| Crystal | Symmetry | Case | Functional | Result |
|---|---|---|---|---|
| ZnRu₂Cr | P4/mmm | substitutional magnesium on the zinc site, 12.5% Mg | AM05 | density of states within about 0.4 eV of the Fermi level 0.895 states/eV per atom; largest spin moment on one atom 0.005 μB |
| La2Ir3PtSn4 | P-4m2 | neutral Sn vacancy (site 2 of 3), 30-atom cell | HSE06 | density of states within about 0.4 eV of the Fermi level 0.556 states/eV per atom |
| Al₃Ti | I4/mmm | substitutional zinc on the titanium site (site 2 of 2), 12.5% Zn | PBEsol | density of states within about 0.4 eV of the Fermi level 0.369 states/eV per atom |
| HfZrB4 | P6/mmm | - | r²SCAN | density of states within about 0.4 eV of the Fermi level 0.089 states/eV per atom |